GW (G0W0@PBE) run on CsGeI3 [R3m] finished: calculated band gap = 0.80 eV [expt.: band gap = 1.6 eV]
r²SCAN run on CdZnO2 [P-4m2], under biaxial strain of +1% in the (100) plane, other dimensions fixed finished: calculated band gap = 0.35 eV
PBEsol run on ZrTaSiGe [Pmm2], -1% isotropic strain within the (010) plane finished: calculated band gap = 0.00 eV
HSE06@PBE run on SiO2 [P6322], +1.5% biaxial strain in the (11-20) plane finished: calculated band gap = 7.18 eV [expt.: unstrained SiO2 (quartz, P3121): band gap = 9.0 eV (approximate)]
PBE run on ZrTi2TaSi4 [Pmmm], under 16 GPa pressure finished: calculated band gap = 0.00 eV
PBE run on InI (indium(I) iodide), two-dimensional (2D) nanosheet finished: calculated band gap = 2.13 eV
r²SCAN run on Sn2ZrTiO6 [P4/mmm], in the Pb2ZrTiO6 lattice finished: calculated band gap = 1.41 eV
PBEsol run on klockmannite copper(II) selenide, under uniaxial strain of +2% in the [0001] direction finished: calculated band gap = 0.00 eV